{"formula": "EuGe", "sg": "Cmcm", "xc": "r²SCAN", "volume [Å³/atom]": 26.1}
{"formula": "SrCs₂Cl₄", "sg": "Pbam", "xc": "r²SCAN+rVV10", "energy above hull [meV/atom]": 33, "cohesive energy [eV/atom]": 3.82, "density [g/cm³]": 3.18}
{"formula": "VLi₄O₄F", "sg": "Cc", "xc": "r²SCAN + SOC", "valence spin splitting [meV]": 0.00, "conduction spin splitting [meV]": 0.00}
{"formula": "Mg2Pd5Sn", "sg": "Pbam", "xc": "r²SCAN", "resistivity times mean free path along worst axis [×10⁻¹⁶ Ω m²]": 29.8}
{"formula": "RuSe₂", "sg": "C2/m", "case": "99Ru Mössbauer spectroscopy", "xc": "r²SCAN+rVV10", "mean isomer shift against Ru metal [mm/s]": -0.42}
{"formula": "Al₃NiZr", "sg": "P2₁/m", "xc": "r²SCAN", "interband ε2 (3 eV)": 18, "interband ε2 (5 eV)": 11}
{"formula": "Ir₄NiSc₅", "sg": "P4/mmm", "xc": "r²SCAN", "resistivity times mean free path along worst axis [×10⁻¹⁶ Ω m²]": 21.2}
{"formula": "C44H28", "sg": "P-1", "xc": "r²SCAN+rVV10", "formation energy [eV/atom]": 0.05}
{"formula": "Mg3NbPd4", "sg": "P4/mmm", "xc": "r²SCAN", "reflectance (450 nm) [%]": 53, "reflectance (550 nm) [%]": 62, "reflectance (633 nm) [%]": 61, "reflectance (650 nm) [%]": 63}
{"formula": "PtFeSc₂C", "sg": "P4/mmm", "xc": "r²SCAN", "log moment slope with log volume": 1.29, "hydrostatic bulk modulus [GPa]": 138}
{"formula": "InNb₂Ta₂", "sg": "C2/m", "xc": "r²SCAN", "reflectance (450 nm) [%]": 53, "reflectance (550 nm) [%]": 56, "reflectance (633 nm) [%]": 58, "reflectance (650 nm) [%]": 58}
{"formula": "Sn₂PdRhCa", "sg": "P4/nmm", "xc": "r²SCAN", "bulk modulus [GPa]": 94}
{"formula": "C12H9F6N4P", "sg": "P21", "xc": "r²SCAN+rVV10 shifted to the HSE06 gap", "refractive index at 589 nm (at 43° from a)": 1.55, "refractive index at 589 nm (along b)": 1.72, "refractive index at 589 nm (at 41° from c)": 1.79}
{"formula": "Cs2UIBr5", "sg": "I4mm", "xc": "r²SCAN+U", "effective density of valence states at 300 K [per cm³]": 1.4e+20, "distance to the next valence band of its spin [eV]": 0.00, "distance to the valence top of the other spin [eV]": 0.50}
{"formula": "Ca11Zn6Sb12", "sg": "C2/m", "xc": "r²SCAN+rVV10", "energy above hull [meV/atom]": 0.0, "cohesive energy [eV/atom]": 3.26, "density [g/cm³]": 4.85, "formation energy with spin-orbit coupling [eV/atom]": -0.919}
{"formula": "Fe₄OF₆", "sg": "P1̄", "xc": "r²SCAN+U", "electron mass (at 27° from a) [m_e]": 0.54, "electron mass (at 8° from [01−1]) [m_e]": 0.58, "electron mass (at 8° from [111]) [m_e]": 0.61}
{"formula": "NpFe₂CaO₆", "sg": "P1", "case": "237Np Mössbauer spectroscopy", "xc": "r²SCAN", "isomer shift against NpAl2 (Np) [mm/s]": -54}
{"formula": "OsTh₂Si₃", "sg": "Fmmm", "xc": "r²SCAN", "states at the Fermi level [per eV per atom]": 0.52}
{"formula": "C₁₁H₁₂Cl₂N₂S₂", "sg": "Fdd2", "xc": "r²SCAN+rVV10", "hole mass (along c) [m_e]": 3.5, "hole mass (along b) [m_e]": 13, "hole mass (along a) [m_e]": 21}
{"formula": "Mn5Co6As", "sg": "Immm", "xc": "r²SCAN", "nearest neighbours (Mn–Co) [Å]": 2.45, "nearest neighbours (Co–As) [Å]": 2.46}
{"formula": "Pa₄NiO₁₀", "sg": "P1̄", "xc": "r²SCAN+U", "net magnetic moment [μB/atom]": 0.00}
{"formula": "PaOBr", "sg": "R3̄m", "xc": "r²SCAN+rVV10", "mean Bader charge (Pa) [e]": 2.07, "mean Bader charge (O) [e]": -1.41, "mean Bader charge (Br) [e]": -0.67}
{"formula": "Tc₂HgYO₈", "sg": "P3̄m1", "xc": "r²SCAN+rVV10", "formation energy [eV/atom]": -1.81}
{"formula": "Co₄ScLaB₄", "sg": "P4/mmm", "xc": "r²SCAN", "remark": "metallic, and in good metals electrons carry most of the heat", "bulk over shear modulus": 1.67, "longitudinal sound speed [km/s]": 6.75, "transverse sound speed [km/s]": 3.90, "mean sound speed [km/s]": 4.33, "Debye temperature [K]": 569, "minimum lattice thermal conductivity [W/(m K)]": 1.6}